Crystal	Case	Functional	Remark	Result
a-HfO₂ functionalized with OH at 6.7 groups/nm²	surface O atom (bonded to 2 Hf, and to Zn of the adsorbate; 1.0 Å below the adsorbate-free surface's top heavy atom) beside the adsorbed product of the step O-H* + ZnEt2 → O-ZnEt* + C2H6, surface coverage 0.84 nm⁻²	HSE06 ΔSCF on r²SCAN+rVV10 geometries	its lab check passed, but had no case like this; one small patch, and a learned potential made the glass; the product may have lower forms	O 1s binding energy (referenced to the vacuum level of the adsorbate-free surface, calibrated to one measured line) 534.54 eV; O 1s chemical shift referenced to the substrate's own O 1s line 0.20 eV
clean anatase-TiO₂(101) slab	O atom (bonded to C, and to Ti of the surface) of intact adsorbed CF3COOH, surface coverage 0.86 nm⁻²	r²SCAN ΔSCF on r²SCAN+rVV10 geometries	its lab check passed, but had no case like this	O 1s binding energy (referenced to the vacuum level of the adsorbate-free surface, calibrated to one measured line) 538.26 eV; O 1s chemical shift referenced to the substrate's own O 1s line 2.67 eV; O 1s CLS in the initial-state approximation, relative to the substrate peak 0.86 eV; final-state (screening) contribution to the O 1s binding energy shift from the substrate line 1.81 eV